Simulation summary

a Si dangling bond (backed by two Si and one O) near the interface of HfO2/SiO2 on Si(001), 0.5 Å into the Si from interface 4, the lower (001) face of Si against SiO2, total charge 0, reaction: Si-H + NH3 → Si-NH2 + H2 by HISS (remark: one path at one site in one model; the molecule starts bonded to another atom; not checked against measurements) -> forward barrier 2.88 eV